First-principles data

Within HISS + transition-state theory with a kT/h prefactor, an N dangling bond (backed by two Si) near the interface of nitrided SiO2 on Si0.75Ge0.25(110) strained to Si (0.3 Å into the amorphous SiO2 from interface 2, total charge +1, reaction: N-H → bare N + H in a nearby bond) (remark: one path at one site in one model; the atom ends bonded to another, not bare; the bonds that change differ from those named; a carrier stays in the bands, so the reacting atoms have another charge; not checked against measurements) is found to have a base-10 logarithm of the reverse rate constant (s⁻¹) including zero-point energy at 125 °C of -20.1 and a base-10 logarithm of the reverse rate constant (s⁻¹) including zero-point energy at 400 °C of -6.4.
Within HISS + transition-state theory with a kT/h prefactor, a threefold-coordinated Si atom bonded to two Ge and one Si close to the interface between a HfO<sub>2</sub>/SiO<sub>2</sub> bilayer and Si<sub>0.75</sub>Ge<sub>0.25</sub>(001) epitaxially strained to Si (0.6 Å into the Si0.75Ge0.25 from interface 4, the lower (001) face of Si0.75Ge0.25 against SiO2, total charge +1, reaction: Si-H + H on an anion → bare Si + H2) (remark: one path at one site in one model; an end point may not be fully relaxed; the path dips below its end; the same calculation in HSE06 missed its lab check) is found to have a base-10 logarithm of the reverse rate constant (s⁻¹) including zero-point energy at 125 °C of 6.3 and a base-10 logarithm of the reverse rate constant (s⁻¹) including zero-point energy at 400 °C of 9.3.
Within HSE06 + transition-state theory with a kT/h prefactor, a Si dangling bond (backed by three Si, a model of the Pb1 centre) near the interface of SiO2 on Si(001) (0.6 Å into the Si from interface 2, total charge 0, reaction: Si-H + H2O → Si-OH + H2) (remark: one path at one site in one model; the products have a lower arrangement; not checked against measurements) is found to have a base-10 logarithm of the reverse rate constant (s⁻¹) including zero-point energy at 125 °C of -5.9 and a base-10 logarithm of the reverse rate constant (s⁻¹) including zero-point energy at 400 °C of 2.0.